When coherently strained Ti on Rh(111) (3 monolayers) is calculated with r2SCAN+rVV10 (remark: the slab's magnetism may be an artefact), the work function is 4.57 eV, the shortest distance from the first layer to substrate Rh is 2.65 Å, the magnitude of the top layer's Hirshfeld spin moment per atom is 0.84 μB and the top layer's d-band centre relative to the Fermi level is 1.36 eV.

We ran HSE06 on the Si–H complex (Si_C–H_i) in diamond (C) (in its lowest form at each charge) and found that its change in formation energy at a hydrostatic volume change of -1.5% (charge +1, Fermi level at the valence band top) is 563 meV, its change in formation energy at a hydrostatic volume change of +1.5% (charge +1, Fermi level at the valence band top) is -556 meV, its change in formation energy at -2% biaxial strain in the (001) plane in the most favourable orientation (charge +1, Fermi level at the valence band top) is 1456 meV, its change in formation energy at +2% biaxial strain in the (001) plane in the most favourable orientation (charge +1, Fermi level at the valence band top) is -1059 meV, its change in formation energy at -1% strain under uniaxial stress along [110] in the most favourable orientation (charge +1, Fermi level at the valence band top) is 312 meV and its change in formation energy at +1% strain under uniaxial stress along [110] in the most favourable orientation (charge +1, Fermi level at the valence band top) is -330 meV.

When the reaction O-H* + Hf(MeCp)2Me2 → O-Hf(MeCp)2Me* + CH4 (Hf(MeCp)2Me2 = dimethylbis(methylcyclopentadienyl)hafnium) at a full inhibitor layer of (dimethylamino)trimethylsilane (bound by SiMe3(NMe2) + H* → SiC3H9* + C2H7N; 2.8 per nm²), less one molecule per cell, on amorphous SiO2 surface with an OH density of 4.1 nm⁻² (1.45 nm² cell, gas at 10 Pa) is calculated with transition-state theory on ωB97M-V//r2SCAN+rVV10 (remark: not checked against measurements; one patch of a glass that a learned potential made; the slab has a lower form; with estimated vibrations), the Arrhenius activation energy of the reaction from the adsorbed state (250 °C) is 1.16 eV, the log10 of the rate constant of the reaction from the adsorbed state in s⁻¹ (250 °C) is 1.0, the log10 of the reverse rate constant in s⁻¹ (250 °C) is -7.2 and the log10 of the reaction probability per collision (250 °C) is -9.4.

We ran r2SCAN+rVV10//rev-vdW-DF2 on cyclic CCH(O)CHCHCHCH adsorbed on the Rh(211) surface (remark: the same calculation in rev-vdW-DF2 missed its lab check; the slab's lower magnetic state isn't used) and found that its formation energy (against H2O(g), CH4(g) and H2(g)) is 6.11 eV.